Q: What does optB88-vdW give for LaMnTiPb2 [I-4m2, #119] (remark: not the ground state; doubtful: it includes the strain energy of another functional's geometry)?
A: The E_f is -0.01 eV/atom.

Q: What does DFT-PBEsol give for Y2Mn3FeSi4 [P-4m2, #115]?
A: The lattice parameter a is 3.844 angstrom, the cell length c is 10.14 angstrom, the D_calc is 5.662 g/cm³, the mean nearest-neighbor separation is 2.453 angstrom, the minimum first-shell coordination distance d_min of Si is 2.306 angstrom and the maximum distance from Si to its first-shell neighbors is 2.471 angstrom.

Q: What does DFT-r2SCAN give for CsO2I [C2/c]?
A: The hole effective mass mh* harmonically averaged over directions is 1.981 m_e, the isotropic shear modulus μ (Hill approximation) is 9.96 GPa, the Young's modulus E in the Hill approximation is 25.23 GPa, the median optical excitation energy is 8.257 eV and the ν (Hill average) is 0.267.

Task: estimate the PBEsol+DMFT result for MnIr2Zn [Fm-3m, #225] (remark: not the ground state).
Answer: long-time d-shell moment in the paramagnet (maximum over sites) 3.202 Bohr magnetons and maximum short-time (τ = 0) d-shell moment 3.440 Bohr magnetons